First-principles data

OH-terminated amorphous SiO₂ (4.1 OH nm⁻²), reaction [C2H3O2]* + Ru(dmpd)2 → dmpd* + [C2H3O2]Ru(dmpd) (Ru(dmpd)2 = bis(2,4-dimethylpentadienyl)ruthenium) at a full inhibitor layer of acetic acid (bound by AcOH + OH* → C2H3O2* + H2O; 3.4 per nm²), cell footprint 1.45 nm² by ωB97M-V//r²SCAN+rVV10 (remark: not checked against measurements; one patch of a glass that a learned potential made; the slab has a lower form) → net reaction energy with reactants and products at infinite separation 1.65 eV